α-cristobalite SiO2(101) with 4.9 single silanols per nm², reaction O-Hf(NEt2)3* → O-Hf(NEt2)(NEtCHMe)* + HNEt2 (hydrogen transfer between ligands; following O-H* + Hf(NEt2)4 → O-Hf(NEt2)3* + HNEt2; the grafted Hf is bonded to one O and one OH of the surface), 1.63 nm² cell | r2SCAN+rVV10 | transition-state interatomic distance of the H–N bond made in the reaction: 1.34 Å | transition-state interatomic distance of the Hf–C bond made in the reaction: 2.37 Å | d(C–H) at the TS (bond cleaved): 1.46 Å | d(Hf–N) at the TS (bond cleaved): 2.24 Å | lower bound on the imaginary frequency of the transition state: 1317 cm⁻¹
OH-terminated amorphous TiO2 (4.1 OH nm⁻²), reaction O-H* + Mo(NtBu)2(NMe2)2 → O-Mo(NtBu)2(NMe2)* + HNMe2 (Mo(NtBu)2(NMe2)2 = bis(tert-butylimido)bis(dimethylamido)molybdenum), in-plane cell area 1.46 nm² | r2SCAN+rVV10 (remark: one patch of a glass that a learned potential made) | d_TS(H–N) of the bond formed in the reaction: 1.48 Å | d_TS(Mo–O) of the bond formed in the reaction: 2.80 Å | d_TS(O–H) of the bond cleaved in the reaction: 1.12 Å | d_TS(Mo–N) of the bond cleaved in the reaction: 2.10 Å | lower bound on the imaginary frequency of the transition state: 473 cm⁻¹ | zero-point correction to the activation energy measured from the separated reactants: 0.09 eV
clean (100) surface of TiN, reaction aniline → NHPh* + H* (by N-H scission, with the H going to the surface's N), in-plane cell area 1.16 nm² | r2SCAN+rVV10 | d_TS(H–N) of the bond formed in the reaction: 1.25 Å | d_TS(N–H) of the bond cleaved in the reaction: 1.37 Å | lower bound on the imaginary frequency of the transition state: 1230 cm⁻¹
amorphous InGaZnO4 with a surface OH concentration of 6.9 per nm², reaction O-H* + O-Zr(NEtMe)3* → (O)2Zr(NEtMe)2* + HNEtMe (later ligand exchange; following O-H* + Zr(NEtMe)4 → O-Zr(NEtMe)3* + HNEtMe; the grafted Zr is bonded to one O and one OH of the surface), in-plane supercell area 1.16 nm² | r2SCAN+rVV10 (remark: one patch of a glass that a learned potential made; the saddle covers only a later part of the step; the saddle may be that of another motion) | transition-state interatomic distance of the H–N bond made in the reaction: 1.04 Å | transition-state interatomic distance of the Zr–O bond made in the reaction: 3.15 Å | d(O–H) at the TS (bond cleaved): 1.77 Å | d(Zr–N) at the TS (bond cleaved): 2.37 Å | lower bound on the imaginary frequency of the transition state: 39 cm⁻¹
hydroxylated bixbyite In2O3(111) surface with a bridging OH density of 3.4 nm⁻², reaction O-H* + Hf(NMe2)4 → O-Hf(NMe2)3* + HNMe2 (first ligand exchange), in-plane supercell area 1.78 nm² | r2SCAN+rVV10 | transition-state interatomic distance of the H–N bond made in the reaction: 1.35 Å | transition-state interatomic distance of the Hf–O bond made in the reaction: 2.13 Å | d(O–H) at the TS (bond cleaved): 1.16 Å | d(Hf–N) at the TS (bond cleaved): 2.20 Å | lower bound on the imaginary frequency of the transition state: 459 cm⁻¹
amorphous Si3N4 with 4.3 NH2 and 4.3 NH per 100 Å² of surface, reaction C2H7ClNSi* + H* → C2H8ClNSi at a full inhibitor layer of dichlorodimethylsilane (bound by SiMe2Cl2 + H* → SiC2H6Cl* + HCl; 2.6 per nm²), in-plane cell area 1.16 nm² | r2SCAN+rVV10 (remark: one patch of a glass that a learned potential made; the slab has a lower form) | d_TS(H–N) of the bond formed in the reaction: 1.27 Å | d_TS(N–H) of the bond cleaved in the reaction: 1.45 Å | d_TS(N–Si) of the bond cleaved in the reaction: 1.85 Å | lower bound on the imaginary frequency of the transition state: 1403 cm⁻¹ | ZPE correction to the barrier: -0.11 eV
Si(100)-(2×1) with one Si–OH and one Si–H on every dimer (same-side OH ordering along the row), reaction O-H* + SiH(NMe2)3 → O-SiH(NMe2)2* + HNMe2 (first ligand exchange), A_cell = 1.18 nm² | r2SCAN+rVV10 | TS bond length of the new H-N bond: 1.07 Å | TS bond length of the new Si-O bond: 2.45 Å | TS bond length of the scissile O-H bond: 1.53 Å | TS bond length of the scissile Si-N bond: 1.87 Å
hydroxylated m-HfO2(001) (7.6 bridging OH nm⁻²), reaction O-H* + Hf(NMe2)4 → O-Hf(NMe2)3* + HNMe2 (first ligand exchange), in-plane supercell area 1.06 nm² | r2SCAN+rVV10 (remark: crowded by its periodic images) | transition-state interatomic distance of the H–N bond made in the reaction: 1.50 Å | transition-state interatomic distance of the Hf–O bond made in the reaction: 2.17 Å | d(O–H) at the TS (bond cleaved): 1.08 Å | d(Hf–N) at the TS (bond cleaved): 2.16 Å | lower bound on the imaginary frequency of the transition state: 53 cm⁻¹
hydroxylated m-ZrO2(-111) (4.5 bridging OH nm⁻²), reaction O-H* + Ti(NMe2)4 → O-Ti(NMe2)3* + HNMe2 (first ligand exchange), in-plane supercell area 1.33 nm² | r2SCAN+rVV10 | transition-state interatomic distance of the H–N bond made in the reaction: 1.32 Å | transition-state interatomic distance of the Ti–O bond made in the reaction: 2.06 Å | d(O–H) at the TS (bond cleaved): 1.21 Å | d(Ti–N) at the TS (bond cleaved): 2.13 Å | lower bound on the imaginary frequency of the transition state: 922 cm⁻¹
otherwise H-covered AlN(0001)-2×2 with N adatoms, reaction NH2* + H* → NH3(g) (recombinative desorption) at an adatom and the nearest rest atom (N-H and Al-NH2), 1.00 nm² cell | r2SCAN+rVV10 | TS bond length of the new H-N bond: 1.27 Å | TS bond length of the scissile N-H bond: 1.50 Å | TS bond length of the scissile Al-N bond: 2.00 Å | lower bound on the imaginary frequency of the transition state: 1195 cm⁻¹
(0001) surface of wurtzite CoO bearing 5.7 bridging OH groups per square nanometre, representing cobalt native oxide, reaction O-H* + Mo(NMe2)4 → O-Mo(NMe2)3* + HNMe2 (Mo(NMe2)4 = tetrakis(dimethylamido)molybdenum), in-plane cell area 1.40 nm² | r2SCAN+rVV10 | d_TS(H–N) of the bond formed in the reaction: 1.59 Å | d_TS(Mo–O) of the bond formed in the reaction: 2.18 Å | d_TS(O–H) of the bond cleaved in the reaction: 1.05 Å | d_TS(Mo–N) of the bond cleaved in the reaction: 2.18 Å | lower bound on the imaginary frequency of the transition state: 88 cm⁻¹ | zero-point correction to the activation energy measured from the separated reactants: 0.00 eV
hydroxylated β-Ga2O3 substrate, (010) face, OH site density 5.8 nm^-2 (terminal) and 5.8 nm^-2 (bridging), reaction O-H* + Zr(NMe2)4 → O-Zr(NMe2)3* + HNMe2 (first ligand exchange), in-plane supercell area 1.37 nm² | r2SCAN+rVV10 (remark: other bonds change too) | transition-state interatomic distance of the H–N bond made in the reaction: 1.59 Å | transition-state interatomic distance of the Zr–O bond made in the reaction: 2.27 Å | d(O–H) at the TS (bond cleaved): 1.05 Å | d(Zr–N) at the TS (bond cleaved): 2.25 Å | lower bound on the imaginary frequency of the transition state: 154 cm⁻¹